DFT results

We ran HSE06 on r2SCAN geometries on a Ga atom (bonded to 5 O; 2.39 Å from the defect) at interstitial H (charge +1; as a hydroxyl; nearest metals Ga at 2.3 Å, Ga at 2.4 Å, Zn at 2.4 Å, Ga at 2.7 Å and Ga at 2.8 Å) in amorphous Ga-Zn mixed oxide with a molar Ga-to-Zn ratio of 5:1 (remark: such values missed their lab check; a learned potential made the glass) and found that its ⁷¹Ga quadrupolar coupling constant C_Q is -22.3 MHz.
We ran HSE06 hybrid DFT on substitutional Al on the W site in the W(110)/amorphous SiO₂/W(110) stack with 1.8 extra O atoms per nm² (in the electrode's outer plane at interface 1, at a site bonded to 2 O + 8 W, 8.8×10¹³ per cm²) (remark: one site in one model; a hybrid's energy for a metal is a doubtful reference; not checked against measurements) and found that its formation energy at the electrode's Fermi level (against fcc Al and bcc W) is -0.80 eV.
When orthorhombic Ru₂Si in No. 62 (r2SCAN structure, axes b < a < c) is calculated with r2SCAN meta-GGA, the (ρ₀λ)_a, constant mean free path is 15.8 ×10⁻¹⁶ Ω m², the ρ₀λ product along b (constant mean free path approximation) is 9.16 ×10⁻¹⁶ Ω m², the c-axis ρ₀λ figure of merit in the constant-mean-free-path approximation is 14.3 ×10⁻¹⁶ Ω m² and the ρλ product (constant mean free path, from the direction-averaged conductivity) is 12.4 ×10⁻¹⁶ Ω m².
When hexagonal TiRuP in No. 189 (r2SCAN structure) is calculated with r2SCAN + SOC, the (ρ₀λ)_a, constant mean free path is 28.5 ×10⁻¹⁶ Ω m², the c-axis ρ₀λ figure of merit in the constant-mean-free-path approximation is 8.00 ×10⁻¹⁶ Ω m² and the ρλ product (constant mean free path, from the direction-averaged conductivity) is 15.4 ×10⁻¹⁶ Ω m².
When acid-mediated hydrolysis of the silicon–fluorine bond by aqueous H₃O⁺ on a halogen-etched silicon surface modeled as a Si(SiH₃)₃–F cluster (3 further explicit waters, etchant at 1 mol/L, direct path with no adduct) is calculated with r2SCAN-D4/SMD//B3LYP-D4 (remark: this method missed its lab check; no saddle was found, so a constrained structure stands in for it; a structure keeps a stray imaginary mode; probably too high, as the hydronium must stay beside the bond), the Gibbs free energy of the transition state (Si–O formation, Si–F cleavage, 2 H transfers) relative to the separated reactants at 25 °C is 91.5 kJ mol⁻¹.
When Co on Nb's site in Nb4N3 in I4/mmm (the lowest of the inequivalent sites) is calculated with optB86b-vdW on r2SCAN geometries (remark: not checked against measurements), the solution energy of Co relative to bulk Co and bulk Nb is 2.62 eV.
We ran DD-RSH-CAM on Ca on a lattice site (Ca(Si)) in silicon (Si) and found that its d_NN(Ca–Si) at q = -2 is 2.74 Å and its Δr(Ca) from the lattice site, q = -2 is 1.08 Å.
We ran B2GP-PLYP-D3(BJ)//ωB97X-D3(BJ) on the gas-phase dissociative ionization e⁻ + SiMeEt → SiEt⁺ + CH3 + 2 e⁻ (remark: not checked against measurements) and found that its thermochemical onset at 0 K is 9.84 eV.
When Ir(acac)(CO)2 adsorbed on Si-terminated IrSi(011) (axes b < a < c) precovered with 6.4 Cl per nm² (1.57 nm² cell, acac: acetylacetonate) is calculated with rev-vdW-DF2 (remark: the surface itself rearranges; the layer rearranges into a higher form than its reference, and a lower one may exist), the d(Ir–O) in the adsorbate is 2.31 Å and the longest iridium-carbon bond length in the adsorbate is 2.07 Å.
When vacancy-compensated Sr-doped HfO₂ (monoclinic, P21/c) with 3.12% Sr on cation sites and 1.56% vacancies on O sites (clamped to the polar phase's (001) plane at +3% biaxial strain, in its own lowest orientation, one quasi-random Hf31SrO63 cell) is calculated with r2SCAN+rVV10 (remark: not checked against measurements), the mean static relative permittivity at constant strain is 17.9, the clamped out-of-plane static permittivity, with the long and twofold axes both in the film plane is 19.5, the average ion-clamped dielectric constant ε_∞ is 4.51, the smallest principal value of ε_r^S (static) is 15.3, the ε_2^S (static, ε_1^S ≤ ε_2^S ≤ ε_3^S, principal values) is 18.7 and the highest principal static relative permittivity at constant strain is 19.6.
We ran PBEsol on rescaled r2SCAN geometries on an unsupported (101) film with a thickness of 0.37 nm, made of tetragonal copper dialuminide (CuAl₂) in No. 140 (6 atomic layers, both faces Al-terminated and cut 0.34 Å above the next Cu layer) (remark: this method missed its lab check on elements' work functions) and found that its Φ is 4.53 eV.
When the reaction [C2H3O2]* + Ru(tmm)(CO)3 → [C2H3O2]Ru(tmm)(CO)2* + CO (Ru(tmm)(CO)3 = tricarbonyl(trimethylenemethane)ruthenium) at a full inhibitor layer of acetic acid (bound by AcOH + OH* → C2H3O2* + H2O; 5.7 per nm²) on w-CoO(0001) with a bridging OH density of 5.7 × 10¹⁴ cm⁻² (Co native oxide model) (1.40 nm² cell) is calculated with rev-vdW-DF2//r2SCAN+rVV10 (remark: not checked against measurements; an unconfirmed saddle; this method nearly closes the oxide's gap), the apparent barrier (transition state vs. separated reactants) is 1.83 eV and the activation energy from the adsorbed state is 2.18 eV.
We ran r2SCAN meta-GGA on an O atom (bonded to 2 In and 1 Ga; 3.65 Å from the defect) at interstitial H (charge +1; as a hydroxyl; nearest metals Zn at 2.2 Å, Ga at 2.3 Å, In at 2.4 Å, In at 2.6 Å and Zn at 2.7 Å) in amorphous InGaZnO₄ (remark: such values missed their lab check; a learned potential made the glass; the sign means little, as η is near 1) and found that its ¹⁷O quadrupole coupling constant (C_Q) is 4.47 MHz and its asymmetry η_Q of the quadrupole coupling tensor is 0.98.
When a SrRuO₃/t-BaTiO₃ (P4mm)/SrRuO₃ (001) junction with RuO₂-terminated electrodes at zero bias (short circuit) (17 cation planes thick, ending in BaO, cubic perovskite SrRuO3 strained to fit the film, abrupt single-domain model, with Sr in place of all the outermost cations at its top interface, polarized toward the top interface) is calculated with r2SCAN+rVV10 (remark: not checked against measurements; sensitive to spin), the electric field in the film perpendicular to the interfaces (positive in the polarisation direction) is -2.3 MV/cm.
When the reaction Ru(OH)* → Ru* + OH* on Ru/Si-terminated CsCl-type RuSi(110) is calculated with harmonic transition-state theory on r2SCAN+rVV10//rev-vdW-DF2 (remark: the same calculation in rev-vdW-DF2 missed its lab check on barriers; the surface itself rearranges), the log10 of the forward rate constant in s⁻¹ at 200 °C is 5.6, the log10 of the forward rate constant in s⁻¹ at 300 °C is 6.8, the log10 of the forward rate constant in s⁻¹ at 400 °C is 7.6 and the log10 of the reverse rate coefficient in s⁻¹ per surface site at 300 °C, for unit coverages of the reacting species is 9.1.
When perovskite (SrTiO₃)_4 containing 1 substitutional Hf at Ti positions ((001) film clamped to the lattice of SrVO3, space group P4, pseudocubic axes a ≤ b, single domain at 0 K and fixed strain) is calculated with r2SCAN+rVV10 with PBEsol's Born charges and ε∞ (remark: this method missed its lab check; for one orientation of the dopants; the cell is polar, so this may be a frozen ferroelectric's response; r2SCAN+rVV10 missed a lab check of how strain shifts anatase's soft mode; omits the quantum motion that keeps real SrTiO3 non-polar), the out-of-plane induced polarization at 1 MV/cm (softer sense) is 3.56 μC cm⁻² and the energy stored per unit volume at a through-thickness field of 1 MV/cm of the softer polarity is 1.74 J/cm³.
We ran r2SCAN meta-GGA on the Σ41 (540)[001] symmetric tilt grain boundary in bcc W and found that its minimum W–W separation is 2.48 Å.
When the reaction Ru(C6H6)(tmm)* → Ru(CH2C(CH)CH2)(C6H6)* + H* on Ru(0001) (tmm: trimethylenemethane) is calculated with RPBE//rev-vdW-DF2 (remark: this method puts whole depositions too far uphill), the reaction energy at infinite separation of the adsorbed species is -2.11 eV.
When perovskite PbTiO3 ((001) film at -1% biaxial strain, space group P4mm) is calculated with r2SCAN+rVV10 (remark: not checked against measurements; functionals give different space groups), the calculated VBM–CBM gap is 2.0 eV.
We ran r2SCAN meta-GGA on Al in place of N in the TiN(111)/Hf₀.₅Zr₀.₅O₂ (orthorhombic)/TiN(111) heterostructure with a surplus of 5.6 O per nm² (in the electrode's outer plane at interface 1, at a site bonded to 6 Ti, 6.3×10¹³ per cm²) (remark: one site in one model; the defect moves or rebonds away from this site; the oxide holds a little charge at the Fermi level; only its sign was checked against measurements) and found that its ΔSBH for electrons (positive = increase in effective work function) is 0.03 eV.
When Nb2CS MAX phase in P63/mmc (r2SCAN structure) is calculated with PBEsol + Boltzmann transport with a constant mean free path (remark: not checked against measurements), the three-axis average of the transverse orbital MR at a field-mean free path product of 100 T nm is 2.0 %, the three-axis average of the transverse orbital MR at a field-mean free path product of 1000 T nm is 52 %, the longitudinal orbital magnetoresistance Δρ/ρ at Bℓ = 100 T nm, averaged over three axes is 0.64 % and the longitudinal orbital magnetoresistance Δρ/ρ at Bℓ = 1000 T nm, averaged over three axes is 12 %.
We ran DLPNO-CCSD(T)/CBS//B3LYP-D4 plus ωB97M-V/SMD solvation on the aqueous cleavage of the In-P bond of In(OH)2(H2O)-PH2 (a cluster model of InP) by OH⁻ (3 further explicit waters, etchant at 1 mol/L, an alternative to the lowest path found, hydrolysis) (remark: this method missed its lab check; the metal has fewer neighbors than in many solids, so may react far more easily than its film; the metal may hold too few waters; ωB97M-V's barriers on metals are below measured ones) and found that its Gibbs free energy of activation ΔG‡ at 25 °C for the greatest climb from the reactants or any previously reached minimum is 120.0 kJ mol⁻¹.
We ran a collision-limit estimate on PBE0-D3(BJ) on the gas-phase reaction Co(dmae)3 → Co(dmae)2 + dmae (dmae: 2-dimethylaminoethoxo) (remark: not checked against measurements; a ground state's spin is unsure) and found that its upper limit of log10 k∞ (k∞ in s⁻¹) at 200 °C is 4.2, its upper limit of log10 k∞ (k∞ in s⁻¹) at 300 °C is 7.0 and its upper limit of log10 k∞ (k∞ in s⁻¹) at 400 °C is 9.0.
We ran transition-state theory on HSE06-D3(BJ)//r2SCAN+rVV10 on the reaction O-H* + Hf(NMe2)4 → O-Hf(NMe2)3* + HNMe2 (with further changes of bonds; Hf(NMe2)4 = tetrakis(dimethylamido)hafnium) on amorphous Si₂N₂O surface model with NH₂, OH and NH groups at respective areal densities of 1.7, 3.4 and 3.4 nm⁻² (1.18 nm² cell, gas at 10 Pa) (remark: r2SCAN+rVV10 missed its lab check on sticking probabilities; crowded by its periodic images; its edge-sharing tetrahedra may be unusually reactive; one patch of a glass that a learned potential made; the adsorbed molecule has a nearly broken bond; the slab has a lower form; with estimated vibrations) and found that its E_a(from adsorbed state, 250 °C) in the Arrhenius rate law is 0.16 eV and its decadic logarithm of the rate coefficient in s⁻¹ for reaction out of the adsorbed state at 250 °C is 9.8.